Calculated properties

r²SCAN gives a Ti_Mg center in normal spinel magnesium aluminum oxide a distance from the Ti atom to its nearest neighbour, O (charge +1) of 1.93 Å, a displacement of the Ti atom from the lattice site (charge +1) of 0.00 Å, a distance from the Ti atom to its nearest neighbour, O (charge 0) of 2.04 Å and a displacement of the Ti atom from the lattice site (charge 0) of 0.00 Å.